Compound, Space group, Method, Self-trapping energy of the hole polaron [eV], Self-trapped hole (STH) level above Ev [eV]
Zn16O19H15F13, P1, DFT (r2SCAN), 1.42, 2.98
Na6(BO4)(BO3), P-1, DFT (r2SCAN), 1.25, 3.04
SrNa2GeS4, Fmm2, DFT (r2SCAN), 0.21, 1.09
NaAgGeF6, P21/c, DFT (r2SCAN), 1.45, 3.06
alpha-AlLiO2, R-3m, r2SCAN+rVV10, 0.71, 2.24
CuN2AsF6, P2_12_12_1, r2SCAN+rVV10, 1.36, 2.75
Rb2CaCdF6, I4/m, DFT (r2SCAN), 1.22, 2.79
ErPrO3, Pnma, DFT (r2SCAN), 0.54, 1.97